Simulation summary

When an O atom (neighbours Ga at 1.81 Å (which has 3 O), In at 2.16 Å (5 O), In at 2.18 Å (6 O); 3.17 Å from the defect) at an O vacancy (charge +1; the missing O was bonded to 3 In and 1 Ga; nearest metals In at 1.8 Å, Ga at 2.0 Å, In at 2.5 Å, In at 2.6 Å and Zn at 3.2 Å) in reduced-density amorphous InGaZnO4 (ρ = 5.53 g cm⁻³) is calculated with LAK on r2SCAN geometries (remark: a learned potential made the glass; this form is never the stable one in HSE06), the site-projected s spin magnetisation (PAW sphere) is 0.004 electrons and the α minus β p-electron population in the atom's PAW sphere is 0.060 electrons.